Relaxed structures from a DFT study of these cases:
- the etch step (*Ge)2SiF2 + F2(g) → (*Ge)SiF3 + *GeF (F2 breaking the Si-Ge back bond; once the site has reacted with 1 F2) on Si0.5Ge0.5(100)-(2×1), with one F on each dimer atom
- the etch step F2(g) → F (on a further Ge) + F (on its neighbour Ge and a further Ge), with the surface's Ge-Ge parted (the first reaction of F2 near the Si-Ge back bond of (*Ge)2SiF2; once the site has reacted with 1 F2) on Si0.5Ge0.5(100)-(2×1), with one F on each dimer atom

They can include metastable forms and reference structures, such as a clean host or a free molecule. Learned potentials proposed many of the starting structures, and made any amorphous part.

A slab (F12Ge28H16Si28), relaxed in r2SCAN+rVV10 with the first 32 atoms held:
84
Lattice="11.0667 0 0 0 11.0667 0 0 0 25" pbc="T T F"
H 3.598 0.842 6.015
H 9.121 0.841 6.005
H 4.704 1.916 6.021
H 10.257 1.954 6.036
H 0.807 3.582 6.037
H 6.372 3.599 6.016
H 1.93 4.685 6.029
H 7.483 4.721 6.046
H 9.133 6.326 6.044
H 3.584 6.371 6
H 4.724 7.489 6.036
H 10.237 7.505 6.044
H 0.831 9.102 6.049
H 6.342 9.119 6.042
H 1.928 10.234 6.016
H 7.467 10.225 6.018
Ge 2.767 0 6.959
Ge 8.3 0 6.959
Si 0 2.767 6.959
Ge 5.533 2.767 6.959
Ge 2.767 5.533 6.959
Si 8.3 5.533 6.959
Si 0 8.3 6.959
Si 5.533 8.3 6.959
Si 1.383 1.383 8.343
Ge 6.917 1.383 8.343
Si 4.15 4.15 8.343
Ge 9.683 4.15 8.343
Si 1.383 6.917 8.343
Si 6.917 6.917 8.343
Ge 4.15 9.683 8.343
Ge 9.683 9.683 8.343
Si 2.73 2.805 9.678
Si 0.054 5.513 9.705
Ge 5.549 5.522 9.72
Ge 2.737 8.285 9.738
Si 8.258 8.307 9.686
Si 5.543 11.056 9.722
Ge 0.009 0.023 9.759
Ge 8.32 2.757 9.781
Ge 4.118 1.394 11.014
Ge 9.668 6.907 10.988
Si 1.377 4.131 11.128
Si 6.941 4.17 11.101
Si 1.384 9.679 11.1
Si 9.713 1.398 11.169
Ge 4.156 6.914 11.17
Ge 6.906 9.667 11.159
Ge 5.535 2.79 12.425
Si 8.312 5.565 12.394
Ge 11.033 8.285 12.437
Si 2.764 11.049 12.386
Si 0.023 2.744 12.516
Ge 8.341 0.032 12.584
Ge 2.755 5.507 12.589
Si 5.506 8.293 12.586
Si 1.427 1.316 13.809
Ge 9.647 4.182 13.819
Si 6.91 6.822 13.811
Si 4.117 9.759 13.839
Si 9.794 9.712 13.891
Ge 6.836 1.392 13.957
Ge 4.2 4.118 14.001
Ge 1.335 6.957 13.961
Si 5.015 0.419 15.135
Ge 3.279 2.144 15.096
Ge 7.773 3.31 15.121
Ge 8.188 8.403 15.075
Ge 2.26 8.911 15.095
Si 0.505 10.651 15.1
Si 6.056 5.086 15.156
Si 0.092 5.367 15.204
F 6.949 9.595 15.468
F 1.131 4.24 15.642
F 10.502 5.937 16.518
F 0.122 0.006 16.586
F 5.79 5.563 16.649
F 8.651 7.882 16.648
F 5.239 0.123 16.679
F 8.295 2.949 16.741
F 2.717 8.576 16.746
F 2.849 2.359 16.773
F 2.994 6.198 17.098
F 3.155 4.815 17.327
